Simulation summary

hexagonal GaIrTh (space group P-62m) | PBEsol | net spin moment 0.00 μB/atom
orthorhombic Al3B2Mn4 (space group Cmmm) | r2SCAN | largest atom-resolved magnetic moment 2.97 μ_B | volume magnetization μ0M 0.00 T | absolute spin polarisation at the Fermi level 0.00 % | magnetic energy difference ΔE = E_other − EFM (lowest-energy other order) -39 meV per magnetic atom
La2Au17 (space group R-3m), (11-20) surface | r2SCAN | γ_surf 0.88 J/m^2
hexagonal Bi2TcY6 (space group P-62m) | r2SCAN | density 6.79 g/cc | energy relative to competing phases -41 meV atom⁻¹ | cohesive energy 4.53 eV atom⁻¹ | electronic density of states at the Fermi level N(EF) 0.50 per eV per atom
B2 GaRh(110) slab | RPBE | DFT (RPBE) adsorption energy for O* 0.99 eV | DFT-RPBE CO adsorption energy -1.41 eV | relative adsorption energy Ead(O) − Ead(CO) at the RPBE level 2.40 eV
NbP (space group I41md) | PBEsol | net spin moment 0.00 μB/atom
orthorhombic Ca7Ga3N2 (space group Cmmm) | PBEsol | enthalpy of formation -0.65 eV atom⁻¹
ErAsO4 (space group I41/amd) | r2SCAN (remark: 4f levels left out) | calculated minimum direct band gap 4.72 eV